Computed values

When the band of the bend of OH bonded to Hf and Zr (the higher in wavenumber of 2 such; one mode per cell) at the reacting site after the step O-H* + ZrCl4 → O-ZrCl3* + HCl on hydroxylated (-111) surface of monoclinic HfO2 with 2.3 terminal OH/nm² and 2.3 bridging OH/nm² (1.3 nm² cell) is calculated with r²SCAN+rVV10 (remark: such values missed their lab check in r2SCAN+rVV10; the product may have lower forms), the ω_harm is 777 cm-1.